First-principles data

Formula  Space group  System  Functional  Remark  Result
MgO  Fm-3m  Y on Mg's site, charge +1  r2SCAN  -  Y displacement from the ideal lattice site 0.00 Å
(001) MgO/CaO superlattice in the rock-salt structure  -  repeating sequence of 1 then 1 cation planes, unstressed cell  PBEsol  not checked against measurements  energy relative to 0.5 rock-salt MgO + 0.5 rock-salt CaO 298.4 meV per formula unit